DFT results

1. PtAl, (110) thin film, thickness of about 13 Å, with substitution of the outermost Al by Ga: PBE+rVV10L vacuum work function 4.78 eV
2. Ti2SnS3Se3, 2D sheet: DFT (PBEsol) (remark: doubtful) vacuum work function 5.53 eV
3. (0 0 1)-oriented orthorhombic PtSi surface, film 6.0 angstroms in thickness: DFT (PBEsol) vacuum work function 4.77 eV; vs experiment: PtSi (Pnma): work function 4.97 eV
4. (0001)-oriented WMo2 surface (space group P-3m1), film 5.4 angstroms in thickness: DFT (PBEsol) vacuum work function 4.01 eV